Calculated properties

[GGA-PBEsol] La8SnBi4Te3 in R-3m, Sb substituting for Bi (site 1 of 2), 1 in 8: substitution energy E_sub = -0.39 eV
[BEEF-vdW] α-quartz SiO2, cadmium-for-silicon substitution (CdSi), 1 in 18: substitution energy E_sub = 10.54 eV
[r²SCAN] ordered Si0.5Ge0.5 in Imm2, sulfur-for-germanium substitution (SGe) (next to 4 Si), 1 in 16 (remark: doubtful): substitution energy E_sub = 1.44 eV
[r²SCAN+SOC] Bi2RhY in C2/m, gold-for-rhodium substitution (AuRh), 1 in 8 (remark: doubtful: it includes the strain energy of another functional's geometry): substitution energy E_sub = 0.20 eV
[r²SCAN] Mn5Si3-type Y5Si3, tin-for-silicon substitution (SnSi), 1 in 12: substitution energy E_sub = -0.03 eV
[MACE-MPA-0 (machine-learned potential)] Pd2Pt5Y in Pbam, gold-for-palladium substitution (AuPd), 1 in 8: substitution energy E_sub = 0.20 eV
[PET-OMAD-S (machine-learned potential)] AlNb4SiC2 in P-6m2, germanium-for-silicon substitution (GeSi), 1 in 4: substitution energy E_sub = 0.10 eV
[GGA-PBEsol] Ba2TiRuO6 in I4/mmm, La substituting for Ba, 1 in 6: substitution energy E_sub = -1.64 eV
[BLYP] CuBC4N4 in P-43m, niobium-for-copper substitution (NbCu), 1 in 4 (remark: doubtful: it includes the strain energy of another functional's geometry): substitution energy E_sub = 1.16 eV
[r²SCAN] MnTi3C2As2 in P3m1, B substituting for C (next to 3 Mn and 3 Ti), 1 in 8: substitution energy E_sub = 0.27 eV
[r²SCAN] W2Ba3O9 in R-3c, magnesium-for-tungsten substitution (MgW), 1 in 4: substitution energy E_sub = 9.18 eV
[r²SCAN] Ga3ZnY4 in Pmm2, lithium-for-gallium substitution (LiGa) (site 3 of 3), 1 in 12: substitution energy E_sub = 2.04 eV
[PET-OMat-S (machine-learned potential)] CoZrSi2 in Immm, vanadium-for-zirconium substitution (14-fold site), 1 in 8: substitution energy E_sub = 2.65 eV
[r²SCAN+rVV10] α-CaF2, palladium-for-calcium substitution (PdCa), 1 in 8: substitution energy E_sub = 9.20 eV
[rVV10] In6Se5S in P3m1, gallium-for-indium substitution (GaIn) (site 2 of 6), 1 in 18: substitution energy E_sub = -0.09 eV
[r²SCAN-L] NbTi2ZrN4 in P4mm, hafnium-for-titanium substitution (HfTi) (site 1 of 2), 1 in 8 (remark: doubtful: it includes the strain energy of another functional's geometry): substitution energy E_sub = -0.05 eV
[GGA-PBEsol] Cd2Zn4S3Se3 in Pmm2, As substituting for Se (site 2 of 3), 1 in 6: substitution energy E_sub = 1.94 eV
[SevenNet-l3i5 (machine-learned potential)] AlZn3 in I4/mmm, indium-for-aluminum substitution (InAl), 1 in 8: substitution energy E_sub = 0.48 eV
[MACE-MPA-0 (machine-learned potential)] Ni2AgCuIn8 in P422, Co substituting for Ni (site 2 of 2), 1 in 4: substitution energy E_sub = 0.49 eV
[PET-OMat-S (machine-learned potential)] PtCu4Ca2Ge3 in C222, aluminum-for-germanium substitution (AlGe) (4-fold site), 1 in 9: substitution energy E_sub = -0.59 eV
[r²SCAN+D3(BJ)] Al2Cu2Ca in I4/mmm, germanium-for-aluminum substitution (GeAl), 1 in 10: substitution energy E_sub = -0.16 eV
[GGA-PBEsol] Ga2ZnO4 spinel, carbon-for-zinc substitution (CZn), 1 in 4: substitution energy E_sub = 5.91 eV
[HSE] Al2NiRu2Ti in P4mm, hafnium-for-titanium substitution (HfTi), 1 in 4: substitution energy E_sub = 0.41 eV
[PET-OMat-S (machine-learned potential)] Sn2AlHf5 in C2/c, tantalum-for-hafnium substitution (TaHf) (15-fold site), 1 in 20: substitution energy E_sub = 0.66 eV